Calculated properties

* clean monoclinic ZrO$_2$(-111), ordered monolayer of the phosphonic acid C7H9O3P (R-PO(OH)2 → RPO3H* + H*, R = benzyl, H* on a surface anion): optB88-vdW on rev-vdW-DF2 geometries (remark: not checked against measurements; a small difference, which magnifies errors; at one density or more, a proton has passed between the heads, so the equation gives their average form; at one density or more, protons moved, so the layer isn't quite the equation's product) incremental reaction energy per added molecule (2.25 → 4.51 nm⁻², negative if exothermic) -2.1 eV
* bare Ta(110), ordered monolayer of the thiol C7H8S (R-SH → RS* + ½ H2, R = benzyl): r2SCAN+rVV10 on rev-vdW-DF2 geometries (remark: not checked against measurements; a small difference, which magnifies errors; at one density or more, a packing with broken molecules is lower, so the layer may not last) incremental reaction energy per added molecule (4.35 → 5.21 nm⁻², negative if exothermic) -2.0 eV